| crystal | symmetry | theory | result |
|---|---|---|---|
| RbAgSe$_3$ | C2/c, No. 15 | r2SCAN+rVV10 | electrons per atom (filled shells, Rb 4p) 6.0; band centre from the valence band top (filled shells, Rb 4p) -11.00 eV; electrons per atom (filled shells, Ag 4d) 9.8; band centre from the valence band top (filled shells, Ag 4d) -3.98 eV; electrons per atom (filled shells, Se 4p) 4.5; band centre from the valence band top (filled shells, Se 4p) -2.78 eV |
| Ba$_2$Zn$_6$Ge$_3$ | P$\bar{6}$2m, No. 189 | r2SCAN | mean Bader charge (Ba) 1.23 e; mean Bader charge (Zn) 0.04 e; mean Bader charge (Ge) -0.89 e |